Computed values

Y6ScInN8 (space group R-3m, no. 166); DFT (PBEsol); electron band mass: 0.27 mₑ
Hf2Sn2TeS3Se4, nanosheet, +1% biaxial strain in its plane; DFT (PBE) (remark: doubtful: the gap is so narrow that the bands may be inverted); electron band mass: 0.81 mₑ
Ge2Si (space group Imma, no. 74); DFT (PBEsol); electron band mass: 0.19 mₑ
WMo3S8 (space group P-6m2, no. 187); PBE+D3(BJ); electron band mass: 0.58 mₑ
Ti3SnO8 (space group C2/m, no. 12), +2.4% biaxial strain in the (001) plane; GFN1-xTB (tight binding); electron band mass: 0.92 mₑ
SnSiO4 (space group Pc, no. 7); DFT (PBEsol); electron band mass: 0.58 mₑ
WMoO6 (space group Pm, no. 6); rev-vdW-DF2 (remark: doubtful); electron band mass: 0.73 mₑ
In2Ge2O5 (space group P-3m1); DFT (LDA) (remark: doubtful: the gap is so narrow that the bands may be inverted); electron band mass: 0.17 mₑ
indium(II) telluride, nanosheet, +2% biaxial strain in its plane; DFT (LDA); electron band mass: 0.13 mₑ
GeSi3O8 (space group C2/m, no. 12); WC; electron band mass: 0.46 mₑ
RbPbI2Br (space group Pmmm, no. 47), at 8 GPa; SCAN; electron band mass: 0.22 mₑ
SnSiS4 (space group I-4); DFT (PBEsol); electron band mass: 0.40 mₑ